DFT results

DD-RSH-CAM predicts that BaMg3Se4 (P63/mmc) has a calculated smallest direct gap of 2.826 eV.
HSE06 predicts that SrPtH2 (R-3m) has a calculated smallest direct gap of 1.849 eV.
HISS gives Mg2SnSiAs4 (I-4) a calculated smallest direct gap of 2.320 eV and a hole mass (harmonic mean over directions) of 0.320 m_e.
GLLB-SC predicts that ZrPdSn (F-43m) has a calculated smallest direct gap of 1.131 eV.